{"formula": "O-vacancy defect in low-density a-InGaZnO4 (4.75 g cm⁻³)", "case": "168-atom supercell, sample 7", "xc": "r²SCAN", "remark": "a learned potential made the glass; not checked against measurements; the RPA puts such levels lower in energy", "E_CBM − ε(+2/0), each charge state in its own ground-state site [eV]": 0.03}